Simulation summary

We ran HSE06 (relaxed in HSE06) on one F atom replacing one O atom in a-InGaZnO4 at a reduced density of 5.24 g/cm³ (O site, originally CN = 3 with r(O–Zn) = 1.86, 1.89 Å and r(O–In) = 2.05 Å) (remark: a learned potential made the glass; not checked against measurements; one site in one model) and found that its reaction energy of filling the O vacancy (negative if favourable) (from ½F2, charge 0 when empty and +1 when filled, Fermi level at the conduction band minimum) is -4.09 eV and its reaction energy of filling the O vacancy (negative if favourable) (from ½F2, charge +2 when empty and +1 when filled, Fermi level at the conduction band minimum) is -4.70 eV.